First-principles data

Task: estimate the DFT (r2SCAN) result for B3CoCr3 (Cmcm, No. 63).
Answer: states at the Fermi level 0.50 per eV per atom

Q: What does DFT (r2SCAN) give for Mg4Sn5 (I4/mmm, No. 139)?
A: The plasma frequency is 6.59 eV, the rms Fermi velocity is 9.30 ×10⁵ m/s, the resistivity times mean free path is 11.3 ×10⁻¹⁶ Ω m², the lowest plasma frequency is 5.99 eV, the highest plasma frequency is 6.86 eV and the resistivity times mean free path along best axis is 10.8 ×10⁻¹⁶ Ω m².

Task: estimate the DFT (r2SCAN) result for FeRu3V4 (Pmmm, No. 47).
Answer: reflectance (450 nm) 63 %, reflectance (550 nm) 57 %, reflectance (633 nm) 56 % and reflectance (650 nm) 56 %

Q: What does DFT (r2SCAN) give for Ca5Ga2As6 (Pbam)?
A: The bulk modulus is 54 GPa.

Task: estimate the DFT (r2SCAN) result for AgBiPdPt (F-43m, No. 216).
Answer: plasma frequency 5.46 eV, rms Fermi velocity 7.01 ×10⁵ m/s and resistivity times mean free path 12.1 ×10⁻¹⁶ Ω m²

Task: estimate the DFT (r2SCAN) result for Mo3Rh5 (Amm2).
Answer: bulk modulus 291 GPa

Q: What does DFT (r2SCAN) give for BaCuSn2S4 (Cmcm)?
A: The states at the Fermi level is 0.28 per eV per atom.

Q: What does hybrid DFT (HSE06) give for NpRb2Se4Y (P2/m, No. 10)?
A: The calculated band gap is 1.60 eV.